First-principles data

Q: What does PBEsol give for ScHfAu₄Si₂ (space group No. 38)?
A: The ΔHf is -0.54 eV atom⁻¹.

Task: estimate the r²SCAN+SOC result for Rh₅TlAl₄ (space group No. 123).
Answer: ΔHf -0.92 eV atom⁻¹